{"formula": "Ho6CoTe2", "sg": "P-62m", "xc": "r2SCAN+rVV10", "remark": "4f levels left out", "calculated band gap with spin-orbit coupling [eV]": 0.00}
{"formula": "(0001) F6 Mo1 W1 surface", "sg": "R-3", "case": "top layer half a plane of Mo, then 3 F, from the bulk band edges", "xc": "HSE06 hybrid DFT", "ionization potential [eV]": 6.1}
{"formula": "Ba2SrWO6", "sg": "R-3", "case": "O vacancy", "xc": "r2SCAN with HSE06 band edges", "remark": "further charges may be stable", "transition level above valence band (+2/+1) [eV]": 3.52, "transition level below conduction band (+2/+1) [eV]": 0.92}
{"formula": "As3 Ge2 P1 Zn2", "sg": "C2", "xc": "r2SCAN meta-GGA", "nearest neighbours (Ge–P) [Å]": 2.35, "nearest neighbours (Zn–P) [Å]": 2.36, "nearest neighbours (Ge–As) [Å]": 2.43}
{"formula": "BaLaCuTe3", "sg": "Pnma", "case": "(101) surface, ending in Cu over Te and Te, from the bulk band edges", "xc": "HSE06 hybrid DFT", "ionization potential [eV]": 5.6}
{"formula": "AgCuIn2Se4", "sg": "I-4", "case": "(101) surface, ending in Cu over Se and Ag, from the bulk band edges", "xc": "r2SCAN+rVV10", "electron affinity [eV]": 5.2}
{"formula": "alpha-aluminium oxide", "sg": "R-3c", "case": "Si-for-Al substitution complexed with an O interstitial (Si(Al)–O(i))", "xc": "r2SCAN meta-GGA", "transition level above valence band (+2/+1) [eV]": 0.15, "transition level above valence band (+1/-1) [eV]": 3.07, "transition level above valence band (-1/-3) [eV]": 6.60}
{"formula": "(01-1) Fe1 K1 Na1 O10 Si4 surface", "sg": "P-1", "case": "top layer O, then Fe, from the bulk band edges", "xc": "r2SCAN+U", "electron affinity [eV]": 1.6}
{"formula": "Y2(CO3)3", "sg": "I213", "case": "N on O's site, site 24c at 0.0 0.37 0.27", "xc": "r2SCAN with HSE06 band edges", "emission width at 300 K (electron capture at charge 0) [eV]": 0.91}
{"formula": "GdSbBr6", "sg": "C2", "xc": "r2SCAN+rVV10", "magnetisation [T]": 0.30}
{"formula": "cubic dicalcium germanide", "case": "interstitial H atom (H(i))", "xc": "HSE06 hybrid DFT", "remark": "further charges may be stable", "transition level above valence band (+1/-1) [eV]": 0.90, "transition level below conduction band (+1/-1) [eV]": 0.13}
{"formula": "Br2 Ho1 S2 Sm1", "sg": "Pmm2", "xc": "r2SCAN+rVV10", "remark": "4f levels left out", "calculated layer band gap [eV]": 3.25}